Calculations on ordered W$_{0.5}$Mo$_{0.5}$ (R-3m, #166) with TPSS (remark: doubtful: it includes the strain energy of another functional's geometry) yield an energy relative to the CsCl type structure of 427.0 meV/atom.

Calculations on TlI (F-43m) with LDA yield an energy relative to the CsCl type structure of 191.2 meV/atom.

Calculations on tetragonal NbRu with r²SCAN (remark: doubtful: it includes the strain energy of another functional's geometry) yield an energy relative to the CsCl type structure of -26.33 meV/atom.

With EAM (force field), we obtain for AlCu (Pm-3m) (started as P4/mmm) an energy relative to the CsCl type structure of 0.00 meV/atom.

Calculations on GaBi (R-3m, #166) with MACE-MPA-0 (machine-learned potential) yield an energy relative to the CsCl type structure of 42.96 meV/atom.

Calculations on L10 FeNi (P4/mmm) with MS2 (remark: doubtful: it includes the strain energy of another functional's geometry) yield an energy relative to the CsCl type structure of -158.6 meV/atom.

With SCAN, we obtain for TiPd (R-3m, #166) (remark: doubtful: it includes the strain energy of another functional's geometry) an energy relative to the CsCl type structure of 136.8 meV/atom.